DFT results

## V2W2O11 (#55)
r²SCAN results
bulk modulus: 33 GPa

## ZrPtAu2 (#59)
r²SCAN results
shear modulus: 47 GPa
Young's modulus: 131 GPa

## Ba2AlTaO6 (#186)
HSE results
calculated band gap: 5.07 eV

## ordered Ge0.2Si0.8 (#88)
r²SCAN results
volume: 20.6 Å³ per atom

## Al3GeS2 (P3m1)
r²SCAN results
density: 2.68 g/cm³
energy above competing phases: 139 meV/atom
cohesive energy: 4.02 eV/atom
states at Fermi level: 0.16 per eV per atom

## CeHfO4 (#227)
r²SCAN results
energy of formation: -3.67 eV per atom

## LuHf2ON3 (#63)
r²SCAN results
energy of formation: -2.38 eV per atom

## CaPb2MgTe2O12 (#147)
r2SCAN+rVV10 results
energy of formation: -1.61 eV per atom

## SrCu2O4 (#69)
HSE results
calculated least direct gap: 2.92 eV
density: 4.70 g/cm³
energy above competing phases: 15 meV/atom

## Ca3Pd2 (#148)
r²SCAN results
density: 4.28 g/cm³
cohesive energy: 3.51 eV/atom
states at Fermi level: 0.373 per eV per atom

## anti-rutile Ti2N(110) surface
r²SCAN results
work function: 3.60 eV

## Y2HfGeN2 (#194)
r²SCAN results
bulk modulus: 147 GPa

## LaGaO3 (#127)
r²SCAN results
density: 7.25 g/cm³
cohesive energy: 6.00 eV/atom
measured: LaGaO3 (perovskite, Pnma): density 7.208 g/cm³ (from unit-cell volume)

## CuGe2P3 (#9)
r²SCAN results
energy of formation: -0.14 eV per atom

## HfNH (#62)
optB86b-vdW results
energy of formation: -1.23 eV per atom

## NbMnSi (#189)
r²SCAN results
calculated band gap: 0.00 eV